Task: estimate the r²SCAN+U result for NiPdAlF6 in C2/c, no. 15.
Answer: field gradient Vzz (Ni) 1.61 ×10²¹ V/m², field gradient's asymmetry (Ni) 0.12, quadrupole coupling size (Ni) 6.31 MHz, highest NQR line (Ni) 3.16 MHz, field gradient Vzz (Al) -1.17 ×10²¹ V/m² and field gradient's asymmetry (Al) 0.31

Q: What does DFT-r2SCAN give for Mg2Zn2In in Cmmm, no. 65?
A: The nearest neighbours (Zn–Zn) is 2.52 Å, the nearest neighbours (Zn–In) is 2.80 Å and the nearest neighbours (Mg–Zn) is 2.88 Å.